Q: What does PBEsol give for Be-substituted rocksalt MgO (3 Be_Mg per 16-f.u. cell) (clamped single-domain crystal at 0 K, lowest-energy atomic arrangement found, optimized at zero stress, space group Cm, referred to pseudocubic axes a ≤ b ≤ c) (remark: the same calculation in r2SCAN+rVV10 missed its lab check; r2SCAN+rVV10 misses the rise in permittivity seen in real (Be,Mg)O films)?
A: The mean static dielectric constant ε0 is 9.66, the static dielectric constant ε0 in the a direction is 9.68, the static relative permittivity along the b axis is 9.65 and the εc(0) is 9.65.

Q: What does a mean-field microkinetic model on optB88-vdW//rev-vdW-DF2 (worse than guessing on published processes) give for thermal ALD of RhAl on Al/Rh-terminated RhAl(110) from RhCp(CO)2, then Al(CH3)3 (doses: 10 Pa for 2 s then 100 Pa for 10 s, with 5 s purges) (remark: this model missed its lab check; the model has no sink for the precursor's carbon, so any that stays limits growth; no growth of RhAl, with solid C favoured; that may be false, as this functional puts deposition too far uphill; not yet steady)?
A: The net per-cycle Al growth at 400 °C is 0.0071 atoms/nm² and the net per-cycle Rh growth at 400 °C is 0.00 atoms/nm².